Formula & Symmetry & Theory & net spin moment [μ_B/atom] \\
\hline
CoPtAl2 & P21 & DFT (LDA) & 0.00 \\